4H-SiC, W interstitial (W_i), 4H polytype, charge +1, spin 1/2, about C3v symmetry, nucleus: Si with 4 C at 1.86 to 1.89 Å, 4.93 Å from the atom with the most spin, mean of 3 alike by HSE (remark: the isotropic part lacks core polarization) -> principal ²⁹Si hyperfine value (smallest in size) -5.63 MHz, principal ²⁹Si hyperfine value (middle in size) -5.72 MHz, principal ²⁹Si hyperfine value (largest in size) -6.77 MHz
diamond cubic Si (Fd-3m), B on Si's site next to N on Si's site, charge -1, spin 1/2, about C3v symmetry, nucleus: Si with 4 Si at 2.35 to 2.36 Å, 8.13 Å from the atom with the most spin, mean of 3 alike by HSE (remark: sensitive to the k-mesh; rough, as it's sensitive to the k-mesh; the isotropic part lacks core polarization) -> principal ²⁹Si hyperfine value (smallest in size) -4.44 MHz, principal ²⁹Si hyperfine value (middle in size) -4.60 MHz, principal ²⁹Si hyperfine value (largest in size) -5.20 MHz
α-quartz SiO2 (P3221), interstitial H next to interstitial H, charge -1, spin 1/2, about C2 symmetry, nucleus: Si with 4 O at 1.58 to 1.63 Å, 2.71 Å from the atom with the most spin, mean of 2 alike by HSE (remark: this charge is never the stable one; the isotropic part lacks core polarization) -> principal ²⁹Si hyperfine value (smallest in size) -1.25 MHz, principal ²⁹Si hyperfine value (middle in size) -2.01 MHz, principal ²⁹Si hyperfine value (largest in size) -2.89 MHz
β-Si3N4, Ta-on-Si substitution (Ta_Si), charge 0, spin 1/2, about Cs symmetry, nucleus: Si with 4 N at 1.73 to 1.74 Å, 4.59 Å from the atom with the most spin by HSE (remark: the isotropic part lacks core polarization) -> principal ²⁹Si hyperfine value (smallest in size) -18.0 MHz, principal ²⁹Si hyperfine value (middle in size) -18.1 MHz, principal ²⁹Si hyperfine value (largest in size) -22.0 MHz